Calculated properties

[r2SCAN on r2SCAN+rVV10 geometries] clean AlN(10-10) slab, surface Al atom (bonded to 3 N, and to I of the adsorbate; level with the adsorbate-free surface's top heavy atom) beside intact adsorbed SiH2I2, coverage 1.08 per nm² (remark: at best metastable, as a reacted form is lower): Bader atomic charge q(Al) in the electronic ground state = 2.36 e, net Bader charge of the core-ionized aluminum atom, core-hole charge included = 2.45 e
[r2SCAN+rVV10] Al substituting for Mo at the coincidence interface of tetragonal MoSi2(110) with two sheets of graphene, substituting on the most open Mo site, one solute atom per 0.71 nm², matched at 4:13 surface cells, rotated by 13.9°, graphene strained by 2.1% and 1.8% (remark: not checked against measurements; an idealized interface, with no sites tried inside the graphene): solute segregation energy, referenced to a substitutional site in bulk MoSi2 (negative values favour segregation) = -3.03 eV
[r2SCAN] SnO2 (space group P42/mnm, no. 136), rutile-type structure, in shear on (110) along [001], other stresses relaxed: lowest Christoffel eigenvalue ρv² over all propagation directions at 24.5% shear strain = 4.5 GPa
[HISS] 3C-SiC, Si_{i}, net spin 1 μB at charge +1 and 0 μB at charge 0 (remark: one charge is never the lowest (negative U); such values missed their lab check): vertical photoluminescence energy for electron capture at charge +1 = 0.52 eV, optical ionization energy (vertical) for electron detrapping from charge 0 = 1.22 eV, vertical emission energy for radiative capture of a hole by the defect in charge state 0 = 1.54 eV, E_opt (vertical), hole photoionization to the valence band from charge +1 = 2.23 eV
[PBEsol on HSE06 geometries] m-ZrO2, Ta_{Zr}-C_{O} associate, charge 0, spin 1/2, on the O site with 4 Zr at a mean 2.21 Å, about C1 symmetry, nucleus: Zr with 6 O at 2.04 to 2.29 Å and 1 C at 2.35 Å, 2.35 Å from the atom with the most spin (remark: hardly checked against measurements for such a metal; this charge is never the stable one; the isotropic part is numerically unsure by about 3 MHz; the isotropic part lacks core polarization): a_iso(⁹¹Zr) = -45.6 MHz
[HSE06-D3(BJ)//r2SCAN+rVV10] H-precovered InN(0001), reaction site excepted, reaction GaCl(g) + NH2* → NH(GaHCl)* (insertion in a surface bond) at a surface In atom, H on three top atoms in four, a neighbouring In bears H, 1.30 nm² cell (remark: not checked against measurements; other bonds change too; the surface rearranged as it relaxed): energy barrier measured from the start of the path = 3.03 eV, transition-state energy relative to the separated reactants = 1.05 eV, Ea,rev = 2.28 eV
[r2SCAN on HSE06 geometries] zinc-blende GaP (space group F-43m), vacancy of Ga next to interstitial H, charge -1, spin 1/2, about Cs symmetry, nucleus: P with 4 Ga at 2.36 to 2.38 Å, 3.8 Å from the atom with the most spin: spin density integrated over the atom's Voronoi cell = 0.040 electrons
[PBE0-D3(BJ)//ωB97X-D3(BJ)] the gas-phase ligand exchange RuF5 + AlI3 → RuF4I + AlFI2 (remark: not checked against measurements): molar reaction enthalpy ΔrH at T = 298 K = -142.8 kJ mol⁻¹
[ωB97X-D3(BJ)] gaseous SeH(NHtBu)⁻, doublet, in loosely held pieces, anion of: (tert-butylamido)hydridoselenium: Hirshfeld partial charge on selenium = -0.73 e, integrated spin density on the Se atom (Hirshfeld partitioning) = 0.00
[LC-ωPBE-D3(BJ)/SMD//B3LYP-D4] OH⁻ attack on a ScF2(H2O)-OSc(OH)2(H2O) cluster representing Sc2O3 with Sc–O bond rupture in aqueous medium, 3 further explicit waters, etchant at 1 mol/L, hydrolysis (remark: this method missed its lab check; includes the metal's uptake of water; the metal may hold too few waters; forms with a further bridge, which can be much lower, were left out): TS Gibbs energy relative to the separated reactants at 25 °C (Sc-O breaks, H transfers) = -55.6 kJ mol⁻¹, Gibbs free energy change from the separated reactants to the product complex at 25 °C = -69.1 kJ mol⁻¹
[ωB97X-D3(BJ)] gas-phase ligand exchange MoCp2Cl2 + SiH3N(CH3)2 → Mo(N(CH3)2)Cp2Cl + SiH3Cl: ΔS_rxn at 298 K and 1 bar = -34.1 J/(mol K), reaction zero-point energy change ΔE_ZPE = -1.5 kJ mol⁻¹
[r2SCAN with half a core hole] amorphous In-Zn mixed oxide with a molar In-to-Zn ratio of 5:1, O atom (neighbours In at 2.13 Å (which has 5 O), In at 2.14 Å (5 O), In at 2.25 Å (6 O), In at 2.37 Å (6 O)), defect-free, quenched sample 1, rearranged to a lower form, 1 eV broadening, energy scale calibrated to ZnO's measured peak (remark: such values missed their lab check; a learned potential made the glass): O K-edge XANES onset energy at σ = 0.25 Mb = 531.48 eV, O K-edge XAS centroid (528–548 eV) = 537.95 eV, X-ray absorption peak energy Ep (O K edge, 1st of 2 peaks) = 533.6 eV, E_peak (O K-edge XAS, 2nd of 2 peaks) = 538.8 eV